DFT results

Sb3GaS4Te2, sheet | LDA (remark: doubtful) | CBM depth below vacuum 4.70 eV
β-trigermanium tetranitride(0001) slab, thickness t = 7.7 Å | revPBE+D3(BJ) | CBM depth below vacuum 4.82 eV
AlLaH6(11-20) slab (R-3m, #166), thickness t = 12.9 Å | HSE06@PBE | CBM depth below vacuum 2.63 eV
stishovite (silicon(IV) oxide), (100) slab, thickness t = 16.9 Å | revPBE+D3(BJ) | CBM depth below vacuum 3.71 eV; vs observed: SiO2 (amorphous): electron affinity = 0.9 eV (298 K)
LaSH(100) slab (P4/nmm, #129), thickness t = 16.3 Å | revPBE+D3(BJ) | CBM depth below vacuum 2.95 eV
GaIn2Al3Se6, freestanding sheet | PBEsol (remark: doubtful) | CBM depth below vacuum 3.79 eV
wurtzite cadmium(II) selenide(10-10) slab (P63mc, #186), thickness t = 3.7 Å | PBE | CBM depth below vacuum 3.78 eV; vs observed: CdSe (wurtzite, P63mc): electron affinity = 4.95 eV (300 K)
Mg5CdO6 (C2/m), (100) surface, 13.9 Å film | PBE+D3 | CBM depth below vacuum 3.51 eV